DFT results

With r²SCAN0, we obtain for AsBBa3O3 (P63/mmc) an E_f of -2.60 eV atom⁻¹. Calculations on Al2S3 (aluminum sulfide) (R-3c) with r²SCAN+rVV10 yield an E_f of -1.23 eV atom⁻¹. Experimentally, Al2S3 (P61) has a formation enthalpy of -172.9 kcal/mol (298 K, combustion microbomb calorimetry). Calculations on Hf3P (P42/n) with DFT (r2SCAN) yield a shear modulus μ of 81 GPa and a Young's modulus E of 205 GPa. Calculations on SrLa2O4 (Fd-3m) with r²SCAN's bands fitted to HSE06's (with spin-orbit coupling) yield an energy gap Eg of the band structure used, at the HSE06+SOC level of 5.11 eV. With r²SCAN+rVV10, we obtain for μ-Co7Ta6 a magnetic moment per atom of 0.00 μB/atom. Calculations on AlKTe2(110) surface (I4/mcm) with DFT (r2SCAN) yield a surface formation energy of 0.18 J m⁻². With DFT (r2SCAN), we obtain for InB3O6 (C2) a ρ of 3.37 g/cm^3, a decomposition energy (negative if stable) of 43 meV per atom and an energy of cohesion of 6.17 eV atom⁻¹. Calculations on Te6Zr5 (P-3m1) with DFT (r2SCAN) yield a spectral width of the hyperbolic region of 0.00 eV, a chroma C* of 6, a lightness L* of 70.6, a red–green coordinate a* of -2, a b* value of 5 and a lowest plasma energy Ep over electric-field directions of 1.20 eV.